Compound & System & Functional & Remark & Result \\
\hline
pristine NiAl (110) facet & C atom (bonded to 3 H and Si; one of 3 alike) of intact adsorbed SiMe3(OMe), adsorbed at a surface density of 1.08 × 10¹⁴ per cm² & r2SCAN ΔSCF on r2SCAN+rVV10 geometries & its lab check passed, but had no case like this; the hole is probably overscreened in this small cell & Fermi-referenced C 1s XPS binding energy calibrated to a single measured peak 284.71 eV \\
hydroxylated monoclinic ZrO2(-111) surface (4.5 bridging OH/nm²) & C atom (in C2F3O2; bonded to 3 F and C) of reacted CF3COOH (split into C2F3O2 (on Zr) and H (on O)), adsorbed at a surface density of 0.75 × 10¹⁴ per cm² & PBEsol ΔSCF on r2SCAN+rVV10 geometries & its lab check passed, but had no case like this; other products may be lower; less sure, as electrons probably drifted into a level that the hole pulls down & C 1s BE (vs. E_vac of the adsorbate-free surface, one-point calibration to experiment) 297.23 eV \\
pristine RuAl (110) facet & C atom (bonded to H, 2 C and Mg; one of 4 alike) of intact adsorbed MgCp2, adsorbed at a surface density of 1.00 × 10¹⁴ per cm² & RPBE ΔSCF on r2SCAN+rVV10 geometries & its lab check passed, but had no case like this; partly dissociated, with a bond stretched by over 18%; at best metastable, as a reacted form is lower & Fermi-referenced C 1s XPS binding energy calibrated to a single measured peak 284.07 eV \\
dimerized Si(100) (2×1) fully covered by OH/H pairs, one per dimer, with the OH groups in line along one side of the row & C atom (in a molecule with no bond to the surface; bonded to 2 H, O and C) of intact adsorbed EtOH, adsorbed at a surface density of 0.85 × 10¹⁴ per cm² & PBEsol ΔSCF on r2SCAN+rVV10 geometries & - & C 1s BE (vs. E_vac of the adsorbate-free surface, one-point calibration to experiment) 290.82 eV \\
NH2/NH-terminated β-Si3N4(0001) with 6.0 NH2 nm⁻² and 6.0 NH nm⁻² & C atom (bonded to H, O and 2 C; one of 4 alike) of intact adsorbed Hf(OiPr)4, adsorbed at a surface density of 0.67 × 10¹⁴ per cm² & HSE06 ΔSCF on r2SCAN+rVV10 geometries & its lab check passed, but had no case like this & C 1s BE (vs. E_vac of the adsorbate-free surface, one-point calibration to experiment) 290.51 eV \\
bare Rh(111) & C atom (bonded to 2 H and 2 C) of intact adsorbed EtCOOH, coverage 1.01 per nm² & RPBE ΔSCF on r2SCAN+rVV10 geometries & its lab check passed, but had no case like this; the hole is probably overscreened in this small cell; a charge-transfer final state, so the main line may lie higher & Fermi-referenced C 1s XPS binding energy calibrated to a single measured peak 285.87 eV \\
bare TiN(100) & C atom (in C5H5; bonded to H and 2 C, and to Ti of the surface; one of 2 alike) of the adsorbed product of the step RuCp2 → Ru(C5H5)* + C5H5*, coverage 0.86 per nm² & r2SCAN ΔSCF on r2SCAN+rVV10 geometries & its lab check passed, but had no case like this; the product may have lower forms & Fermi-referenced C 1s XPS binding energy calibrated to a single measured peak 284.42 eV \\
bare Ir(111) surface & C atom (bonded to H and 2 C, and to Ir of the surface) of intact adsorbed (1,3-cyclohexadiene)(methylcyclopentadienyl)iridium, adsorbed at a surface density of 0.98 × 10¹⁴ per cm² & r2SCAN ΔSCF on r2SCAN+rVV10 geometries & its lab check passed, but had no case like this; partly dissociated, with a bond stretched by over 18% & Fermi-referenced C 1s XPS binding energy calibrated to a single measured peak 283.84 eV \\